bare α-Al2O3(0001), surface Al atom (bonded to 3 O, and to F of the adsorbate; 0.7 Å above the adsorbate-free surface's top heavy atom) beside reacted NF3 (split into NO (with O from the slab, with no bond to the surface) and 3 × F (on Al)), coverage 0.73 per nm²
functional: r2SCAN ΔSCF on r2SCAN+rVV10 geometries
remark: its lab check passed, but had no case like this; other products may be lower
core-level Al 2p3/2 binding-energy shift (relative to the substrate's own line): 0.25 eV
initial-state part of the Al 2p3/2 shift (relative to the substrate's own line): -0.44 eV
final-state (screening) part of the Al 2p3/2 shift (relative to the substrate's own line): 0.69 eV